compound & space group & case & theory & remark & result \\
\hline
the Σ7 (111) twist grain boundary in fluorite CoSi2 & - & - & r2SCAN meta-GGA & - & shortest Co-Co distance 2.76 Å; shortest Co-Si distance 2.19 Å; shortest Si-Si distance 2.25 Å \\
isolated O adatom on an unsupported SnO monolayer & - & - & r²SCAN+rVV10 & not checked against measurements & binding energy of the free neutral atom to the sheet (positive if bound) 4.01 eV \\
polar orthorhombic (Pca21) HfO2 with Gd on 6.25% of the cation sites, Ce on 3.12% of the cation sites and compensating vacancies on 1.56% of the O sites & - & stress-free, one quasi-random Hf29Gd2CeO63 cell, single domain, axis 1 the long one and 3 along the polarization as counted from fluorite & HSE06 hybrid DFT & not checked against measurements & elastic constant C11 348 GPa; elastic constant C22 396 GPa; elastic constant C33 394 GPa; elastic constant C23 129 GPa; elastic constant C13 107 GPa; elastic constant C12 136 GPa \\
gas-phase dissociative ionization e⁻ + Sb(SiMe3)2 → Sb(SiMe3) + SiMe3⁺ + 2 e⁻ & - & - & CCSD(T)//ωB97X-D3(BJ) & not checked against measurements & thermochemical threshold energy at 0 K 8.73 eV \\
clean TiN(100) & - & reaction [CH3O]* + Ru(PhEt)(Et-chd) → [CH3O]Ru(PhEt)* + Et-chd (Ru(PhEt)(Et-chd) = (1-ethyl-1,4-cyclohexadiene)(ethylbenzene)ruthenium) at a full inhibitor layer of trimethoxy(propyl)silane (bound by Si(nPr)(OMe)3 → SiC5H13O2* + CH3O*; 1.7 per nm²), less one molecule per cell,, A = 1.78 nm² per cell & r²SCAN+rVV10 & not checked against measurements; a spectator ligand has slipped on or left its metal & reaction energy (from the separated reactants to the adsorbed products) 1.20 eV \\
amorphous In-Ga-Zn-O (In:Ga:Zn = 1:1:2) & - & O atom (neighbours Zn at 1.83 Å (which has 3 O), Ga at 1.85 Å (4 O), Zn at 1.95 Å (5 O); 3.48 Å from the defect) at an O vacancy (charge +2; the missing O was bonded to 1 Ga and 2 Zn; nearest metals Zn at 2.4 Å, Zn at 2.5 Å, Ga at 3.0 Å, Zn at 3.6 Å and Zn at 3.6 Å) & r²SCAN with a full core hole & such values missed their lab check; a learned potential made the glass & shift of the onset of the O K-edge absorption (relative to the same atom without the defect) -0.41 eV; shift of the centroid of the O K-edge absorption (relative to the same atom without the defect) 0.19 eV \\
cubic Mo$_3$Si & Pm$\bar{3}$n, #223 & Si$_\text{Mo}$ & PBEsol + dilute-defect thermodynamics & not checked against measurements & effective formation energy at low temperature (stoichiometric crystal) 1.86 eV \\
dissociation of adsorbed SiF$_2$CH$_3$ into adsorbed CH$_3$ and SiF$_2$ on Si-terminated hexagonal MoSi$_2$(10$\bar{1}$1) & - & - & r²SCAN+rVV10//rev-vdW-DF2 & not checked against measurements & reaction energy (each species adsorbed separately) -0.44 eV \\
SiO$_2$ & - & recoil event initiated on the oxygen sublattice, α-quartz type, PKA coordinated by 2 Si, 180-atom supercell, 0 K, recoil direction [1 -0.75 -0.25 0.2], 66° from the direction to a bonded neighbor, impact parameter 1.4 Å with the O atom 3.0 Å ahead & r²SCAN molecular dynamics & not checked against measurements & energy stored in the relaxed damage (after a recoil of 17.2 eV) 7.56 eV \\
cubic Dy$_2$O$_3$ & Ia$\bar{3}$, #206 & Cl$_\text{i}$ & DD-RSH-CAM & a lower state may be missing; the guest may have taken a host atom's site; the host's gap may be too wide; this method missed its lab check; 4f levels left out & transition level above valence band (+1/0) 2.18 eV; transition level below conduction band (+1/0) 4.56 eV; transition level above valence band (0/-1) 2.68 eV; transition level below conduction band (0/-1) 4.06 eV \\
otherwise H-covered Ge(110) & - & reaction AsCl3(g) → AsCl2* + Cl* (dissociative adsorption) at two bonded surface atoms (bare Ge and bare Ge), 1.36 nm² cell & r²SCAN+rVV10 & - & As-Ge distance at the transition state (a bond that the reaction forms) 2.84 Å; Cl-Ge distance at the transition state (a bond that the reaction forms) 2.51 Å; As-Cl distance at the transition state (a bond that the reaction breaks) 2.45 Å; lower bound on the transition state's imaginary frequency 81 cm-1 \\
amorphous In-Ga-Zn-O (In:Ga:Zn = 1:3:2) & - & O atom (bonded to 1 In, 1 Ga and 1 Zn; 3.71 Å from the defect) at interstitial H (charge +1; as a hydroxyl; nearest metals Ga at 2.5 Å, In at 2.6 Å, Zn at 2.7 Å, Ga at 2.9 Å and Ga at 3.3 Å) & r2SCAN meta-GGA & not checked against measurements; a learned potential made the glass; without the cell's charged background, about 0.2 eV higher per unit of positive charge; with the core hole its sign may differ & initial-state O 1s binding-energy shift (relative to its element's mean in the defect-free film) -0.60 eV; initial-state O 1s binding-energy shift (relative to the same atom without the defect) 0.10 eV \\
Al2O3 on Ga-terminated GaSb(001) & - & mean line of the regular Sb atoms inside the GaSb in a stack & r²SCAN ΔSCF on HSE06 geometries & one small model of the interface & difference of the Sb 3d binding energy from that of gaseous SbH3 (the solid's counted from the valence band maximum of GaSb, and the gas's from the vacuum level) -7.54 eV \\
zinc-blende InP & F-43m & interstitial C & r²SCAN+rVV10 & the spin is unsure; a lower state may be missing & unpaired electrons (charge +2) 0.0; unpaired electrons (charge +1) 1; unpaired electrons (charge 0) 2 \\
amorphous InGaZnO4 & - & In atom (neighbours O at 2.08, 2.14, 2.21 and 2.30 Å; H at 1.73 Å; nearest metal Zn at 3.23 Å; 1.73 Å from the defect) at interstitial H (charge -1; as H on metal; nearest metals In at 1.7 Å, Ga at 1.9 Å, Ga at 2.9 Å, In at 3.4 Å and In at 3.5 Å) & LAK ΔSCF on r²SCAN geometries & not checked against measurements; a learned potential made the glass; usually not the lowest form at this charge; without the cell's charged background, about 0.2 eV higher per unit of positive charge & core-level In 3d binding-energy shift (relative to its element's mean in the defect-free film) 0.16 eV \\
rock salt Al0.67Sc0.33N with Gd on 2.08% of the cation sites & - & stress-free, one quasi-random Al31Sc16GdN48 cell & DFT-LDA & the same calculation in r2SCAN+rVV10 missed its lab check & energy relative to the wurtzite phase 28.9 meV per formula unit \\
α-phase Al$_2$O$_3$(0001) surface after hydroxylation, with an areal density of bridging OH of 15.3 nm⁻² & - & reaction O-MoF5* + H2O → O-MoF4(OH)* + HF (co-reactant's ligand exchange; following O-H* + MoF6 → O-MoF5* + HF; the grafted Mo is bonded to one O of the surface), A = 1.37 nm² per surface cell & transition-state theory on RPBE//r²SCAN+rVV10 & r2SCAN+rVV10 missed its lab check on barriers; the saddle may be that of another motion & log10 of the rate of crossing the barrier in s⁻¹ (from the gas at 1 Torr, per free site, 100 °C) -13.5; log10 of the rate of crossing the barrier in s⁻¹ (from the gas at 1 Torr, per free site, 200 °C) -10.8; log10 of the rate of crossing the barrier in s⁻¹ (from the gas at 1 Torr, per free site, 300 °C) -9.0; log10 of the rate of crossing the barrier in s⁻¹ (from the gas at 1 Torr, per free site, 400 °C) -7.7; log10 of the rate constant of crossing the barrier in s⁻¹ (from the adsorbed state, 100 °C) -6.3; log10 of the rate constant of crossing the barrier in s⁻¹ (from the adsorbed state, 200 °C) -3.0 \\
isolated slab with 6 metal-atom layers built from bulk P42/nmc HfO$_2$ in the (101) orientation & - & both faces clean, 1 O vacancy and 2 substitutional La (Hf site, mid-film) per 45 Å² cell, (hkl) in the 3.6 × 3.6 × 5.2 Å setting & one-shot HSE06 on r²SCAN+rVV10 orbitals and geometries & not checked against measurements; includes the doped film's leaving its phase & solution energy (taking up hexagonal La2O3 and giving off monoclinic HfO2) -0.718 eV per La \\
AlH$_3$* dissociation to AlH$_2$* + H* at the (110) surface of tungsten & - & - & r²SCAN+rVV10//rev-vdW-DF2 & the same calculation in rev-vdW-DF2 missed its lab check & activation barrier from the adsorbed reactant 0.02 eV; energy of the transition state relative to the gas-phase reactant -3.94 eV \\
single adatom of W on Ru(0001) with one quarter of its top-layer sites taken by Mn & - & - & DFT (PBEsol) & not checked against measurements; the added element's arrangement is assumed & hopping diffusion barrier in the easiest direction 0.896 eV \\
o-HfO$_2$ (Pca2₁, polar) & - & (001) film, equibiaxial strain -1%, lowest known unconstrained path from this search for polarization switching in 32 f.u. & r²SCAN+rVV10 & not checked against measurements & switching barrier 35.9 meV per formula unit \\
Hacac adsorbed on Sc/Si-terminated ScSi(010) (axes c < a < b) & - & Hacac: acetylacetone (enol) & optB88-vdW//rev-vdW-DF2 & the same calculation in rev-vdW-DF2 missed its lab check; the program warned about an electronic state & adsorption energy (negative if bound) -2.95 eV; formation energy (against CH4(g), H2O(g) and H2(g)) 2.28 eV \\
Si(100)-(2×1), with one H on each dimer atom & - & O atom (in C3CoNO4; bonded to C; one of 3 alike) of reacted Co(CO)3(NO) (inserted into a surface Si-Si bond), coverage 0.85 per nm² & r²SCAN on r²SCAN+rVV10 geometries & other products may be lower; less sure, as electrons probably drifted into a level that the hole pulls down & Bader charge of O (with the core hole, counting its charge) -0.68 e; adsorbate's gain of Bader electrons with the core hole (which overstates the charge transfer) 0.34 \\
monocation [Zn(NO$_2$)(H$_2$O)$_4$]⁺ in water solution & - & distorted octahedral, singlet, ligand bound by 2 O; ligand, in any protonation state: nitrite & ωB97M-V/SMD//B3LYP-D4 with no outer waters & - & intrinsic atomic orbital charge on Zn 1.52 e; intrinsic atomic orbital charge on the NO2 ligand -0.80 e; mean intrinsic atomic orbital charge per water ligand 0.07 e; intrinsic atomic orbital charge on the most positive H 0.441 e \\